Calculated properties

Compound; Case; Theory; Remark; Δ(migration barrier) vs r2SCAN, 10 Å from the lowest-energy site [eV]
interstitial Ti in amorphous LaAlO3; defect charge +4, ensemble average over cells; RPA on r²SCAN's orbitals; "not checked against measurements; a learned potential made the glass; a lower path may be missing; from 1 of 2 cells"; 0.18
interstitial Na in amorphous Ga2O3; defect charge +1, ensemble average over cells; RPA on r²SCAN's orbitals; "not checked against measurements; a learned potential made the glass; from 1 of 2 cells"; 0.10